Computed values

Nb2MoWPt2Al10 (space group Fmm2), pressure: 10 GPa | r2SCAN | volume: 14.4 Å³ per atom
K2NiBr4 (space group I4/mmm) | AM05 (remark: doubtful) | volume: 29.7 Å³ per atom
Rh7Sn (space group Fm-3m) | PBEsol | volume: 14.2 Å³ per atom
Ca4Cu4TeSSe4 (space group P-1) | MACE-MPA-0 (machine-learned potential) | volume: 23.0 Å³ per atom